Computed values

* CoSi<sub>2</sub> (cobalt disilicide) (space group Fm-3m, #225), cubic fluorite, shear plane (001), shear direction [110], all other σ<sub>ij</sub> = 0: r2SCAN separation of the cobalt–silicon neighbours most extended by the load when sheared to 0% strain 2.300 Å, separation of the cobalt–silicon neighbours most extended by the load when sheared to 1.4% strain 2.307 Å, separation of the cobalt–silicon neighbours most extended by the load when sheared to 3.5% strain 2.316 Å, separation of the cobalt–silicon neighbours most extended by the load when sheared to 7% strain 2.333 Å, separation of the cobalt–silicon neighbours most extended by the load when sheared to 10.5% strain 2.349 Å